First-principles data

| Formula | Symmetry | Theory | Formation energy [eV/atom] |
|---|---|---|---|
| PtCu₂Ag | P6̄m2 | PBEsol | 0.0 |
| RhKF₆ | R3̄ | SevenNet-0 (machine-learned potential) | -1.8 |
| Ga7P4As3 | R3m | PET-OMAD-S (machine-learned potential) | -0.4 |
| CdZn₂MgTeSSe₂ | Pm | PBEsol | -0.7 |
| Sn3BiSbSe6 | P312 | r2SCAN+rVV10 | -0.3 |
| PtZrSi₂ | R3̄m | r²SCAN | -0.7 |
| Be₄Mg₂SeS₅ | P1 | PBEsol | -1.1 |
| Pd9Ag2Au | P-3m1 | r²SCAN | -0.1 |